Si: silicon with 4 O added and 1 Si removed, structure 5922f3 was studied in PBEsol, where its energy from the start equals -0.85 eV.